Calculated properties

* 4H-SiC, doped with 10^19.6 cm⁻³ Al, grown at 1200 °C with anion share 0.8: VASP (PBEsol with hybrid band edges) log10 of the holes per cm³ 16.48, acceptor level 0.354 eV, log10 of the solubility per cm³ 18.44, supersaturation 0.558 eV